First-principles data

- YMnCrSi$_{2}$ (#119): GGA-PBEsol lattice constant a 3.867 Å, lattice constant c 10.36 Å